Calculated properties

Compound & Case & Functional & Remark & Result \\
\hline
gaseous HOI & name: hypoiodous acid & binary-encounter-Bethe (BEB) theory on Hartree-Fock orbitals with an ωB97M-V threshold & not checked against measurements & total electron-impact ionization cross section at 10 eV 0.0431 Å²; total electron-impact ionization cross section at 12 eV 0.655 Å²; total electron-impact ionization cross section at 15 eV 1.62 Å²; total electron-impact ionization cross section at 20 eV 3.16 Å²; total electron-impact ionization cross section at 30 eV 5.13 Å²; total electron-impact ionization cross section at 50 eV 6.54 Å² \\
gaseous Ni(CO)2(SMe2)⁻ & doublet, anion of: dicarbonyl(dimethyl sulfide)nickel & ωB97X-D3(BJ) & more diffuse functions might bind the anion more & zero-point energy 2.521 eV \\
gas-phase ion-pair formation e⁻ + Hf(NH2)2(NMe2) → Hf(NH2)2⁺ + NMe2⁻ + e⁻ & - & CCSD(T)//ωB97X-D3(BJ) & not checked against measurements & thermochemical threshold energy at 0 K 9.70 eV \\
the aqueous cleavage of the Si-N bond of Si(NHSiH3)3-NH2 (a cluster model of silicon nitride) by HF with HCl & 3 further explicit waters, etchant at 1 mol/L, its parts already together, associative path & LC-ωPBE-D3(BJ)/SMD//B3LYP-D4 & this method missed its lab check; the change with temperature is unreliable; ωB97M-V's Si-N barriers are far below those from measured etch rates & log10 of the Eyring rate per bond in s⁻¹ (80 °C, 1 mol/L of preassociated etchant) 6.7 \\
an isolated pair of neutral Sb and I atoms & lowest electronic state found, relative to the separate atoms & scalar-relativistic CCSD(T) & not checked against measurements & interaction energy (1.4 Å apart) 64.09 eV; interaction energy (1.5 Å apart) 43.97 eV; interaction energy (1.6 Å apart) 29.88 eV; interaction energy (1.8 Å apart) 12.80 eV; interaction energy (2 Å apart) 4.303 eV; interaction energy (2.2 Å apart) 0.258 eV \\
low-density amorphous InGaZnO4 (5.53 g/cm³) & O atom (neighbours Ga at 1.86 Å (which has 4 O), Zn at 1.96 Å (4 O), Zn at 2.00 Å (4 O), Zn at 2.24 Å (4 O); 2.81 Å from the defect) at interstitial H (charge -1; as H on metal; nearest metals Zn at 1.6 Å, Ga at 2.0 Å, Zn at 3.0 Å, Zn at 3.1 Å and In at 3.2 Å) & HSE06 on r2SCAN geometries & such values missed their lab check; a learned potential made the glass; usually not the lowest form at this charge & quadrupole coupling C_Q of ¹⁷O -2.58 MHz; field-gradient asymmetry η 0.57 \\
gas-phase dissociation iPr-fmd⁻ → (CH3)2CHNCHNC(CH3)2⁻ + H & parent molecule: the neutral radical of the N,N'-diisopropylformamidinato ligand & ωB97M-V//ωB97X-D3(BJ) & not checked against measurements & dissociation energy at 0 K 3.51 eV \\
clean TiN(100) surface & phenol adsorbed, 1.16 nm² supercell, gas pressure 10 Pa & transition-state theory on rev-vdW-DF2//r2SCAN+rVV10 & not checked against measurements & log10 of the equilibrium fractional coverage by the intact molecule, ignoring reactions (250 °C) -4.9 \\
gaseous CuF2 & name: copper difluoride & B2GP-PLYP-D3(BJ)//ωB97X-D3(BJ) & - & vertical ionization energy 13.35 eV \\
wurtzite AlN with Be on 4.17% of the cation sites and Ge on 4.17% of the cation sites & stress-free, one quasi-random Al44Be2Ge2N48 cell & r²SCAN & not checked against measurements & lattice constant a 3.098 Å; lattice constant c 4.969 Å \\
bare Pt(111) & reaction [C5H6O2]H* + HfCl4 → [C5H6O2]HfCl3* + HCl at a full inhibitor layer of acetylacetone (enol) (bound by Hacac → C5H7O2* + ½ H2; 2.4 per nm²), 1.67 nm² cell, gas at 10 Pa & transition-state theory on rev-vdW-DF2//r2SCAN+rVV10 & not checked against measurements; with estimated vibrations & log10 of the net rate per site in s⁻¹, ignoring competing reactions (150 °C) 1.3; log10 of the net rate per site in s⁻¹, ignoring competing reactions (250 °C) 1.0; log10 of the net rate per site in s⁻¹, ignoring competing reactions (350 °C) 0.8 \\
amorphous SiO2 with 4.1 OH/nm² & reaction O-H* + Ru(EtCp)(dmpd) → O-Ru(EtCp)* + Hdmpd (Ru(EtCp)(dmpd) = (2,4-dimethylpentadienyl)(ethylcyclopentadienyl)ruthenium) at a full inhibitor layer of (dimethylamino)trimethylsilane (bound by SiMe3(NMe2) + H* → SiC3H9* + C2H7N; 2.8 per nm²), 1.45 nm² supercell, gas pressure 10 Pa & transition-state theory on ωB97M-V//r2SCAN+rVV10 & not checked against measurements; from a constrained structure, not a true saddle; one patch of a glass that a learned potential made; the slab has a lower form; with estimated vibrations & log10 of the net rate per site in s⁻¹, ignoring competing reactions (150 °C) -25.7; log10 of the net rate per site in s⁻¹, ignoring competing reactions (250 °C) -21.1; log10 of the net rate per site in s⁻¹, ignoring competing reactions (350 °C) -18.0 \\